{"compound": "hydroxylated α-cristobalite SiO2(101) (single silanols, 4.9 OH/nm²)", "system": "reaction O-SiI3* + H2O → O-SiI2(OH)* + HI (co-reactant's ligand exchange; following O-H* + SiI4 → O-SiI3* + HI; the grafted Si is bonded to one O of the surface), slab area 1.63 nm² per cell", "method": "rev-vdW-DF2//r2SCAN+rVV10", "remark": "not checked against measurements", "E_ads before reaction (negative = bound) [eV]": -0.71, "E(separated products) − E(separated reactants) [eV]": -0.29, "net energy change from isolated reactants to isolated products at the most favorable site examined [eV]": -0.44, "ΔE (separated reactants → adsorbed products, before desorption) [eV]": -0.80, "desorption energy of the gas-phase product [eV]": 0.51}
{"compound": "monoclinic HfO2", "space_group": "P21/c, #14", "system": "Zr-on-Hf substitution next to a Nb-on-Hf substitution, charge +1, atom: Zr with 7 O at 2.04 to 2.25 Å, part of the defect", "method": "PBEsol ΔSCF on r2SCAN geometries", "remark": "such values missed their lab check, which had only other elements", "Zr 3d core-level binding energy shift relative to substitutional Zr on the Hf site in charge state 0 [eV]": 0.24}
{"compound": "thermal ALD of CuAl on Al/Cu-terminated η2-CuAl(001) (axes b < c < a) from [Cu(Me-amd)]2, then Al(C2H5)3", "system": "doses: 10 Pa for 2 s then 100 Pa for 10 s, with 5 s purges, Me-amd: N,N'-dimethylacetamidinate", "method": "a mean-field microkinetic model on optB88-vdW//rev-vdW-DF2 (worse than guessing on published processes)", "remark": "this model missed its lab check; growth from the precursor alone may be false; the precursor already loosens a ligand as it lands; the model has no sink for the precursor's carbon, so any that stays limits growth; unlimited, CVD-like growth from an endless supply of gas, off the film's composition, with solid C favoured; the co-reactant alone keeps depositing its own metal", "net Al growth per cycle at 400 °C [atoms/nm²]": 100, "net Cu growth per cycle at 400 °C [atoms/nm²]": 22}
{"compound": "clean Ir(111) surface", "system": "C atom (bonded to 3 H and Al; C-Al 1.94 Å) of intact adsorbed AlHMe2, at a coverage of 0.98/nm²", "method": "r2SCAN ΔSCF on r2SCAN+rVV10 geometries", "remark": "its lab check passed, but had no case like this; at best metastable, as a reacted form is lower", "C 1s core-level binding energy relative to EF (calibrated against one experimental peak) [eV]": 283.23}
{"compound": "amorphous InGaZnO4 cooled from the melt at 270 K/ps", "system": "O atom (bonded to 2 Ga and 1 Zn; 2.64 Å from the defect) at an O vacancy with one H 2.1 Å away (charge -1; as H on metal; the missing O was bonded to 1 Ga and 3 Zn; the metals nearest to the vacant site are Ga at 1.7 Å, Zn at 1.8 Å, Zn at 2.0 Å, Zn at 2.6 Å and Zn at 2.7 Å)", "method": "HSE06 on r2SCAN geometries", "remark": "such values missed their lab check; a learned potential made the glass; it may ionize in a larger cell; metals trap two of the electrons, and in HSE06 such forms are almost never as stable as charge +1; includes a lasting rearrangement of the glass", "¹⁷O quadrupolar coupling constant C_Q [MHz]": -4.65}
{"compound": "aqueous cleavage of the Si-O bond of SiF3-OSO2OH (a cluster model of SiO2 in sulfuric acid) by HF", "system": "3 additional explicit water molecules, 1 M etchant, associative mechanism", "method": "LC-ωPBE-D3(BJ)/SMD//B3LYP-D4", "remark": "this method missed its lab check", "Gibbs free energy of the intermediate (adduct) relative to the separated reactants at 25 °C [kJ/mol]": -66.1, "ΔG of the product complex vs. separated reactants (25 °C) [kJ/mol]": -64.3}
{"compound": "adsorbed CHCNH on θ-CuAl2(101) with mixed Al/Cu termination", "method": "RPBE//rev-vdW-DF2", "remark": "the same calculation in rev-vdW-DF2 missed its lab check", "formation energy w.r.t. CH4(g) + NH3(g) + H2(g) [eV]": 4.10}
{"compound": "zincblende InP", "space_group": "F-43m, #216", "system": "P on the In site next to a Mg-on-In substitution, charge 0, C1 symmetry, local vibrational mode: the 7th highest of 12 found about its light atoms, mostly of atoms other than the defect's P and Mg, in a phonon gap", "method": "r2SCAN", "remark": "its lab check passed, but had no case like this; further local modes may be missing", "harmonic wavenumber ν̃ [cm⁻¹]": 264}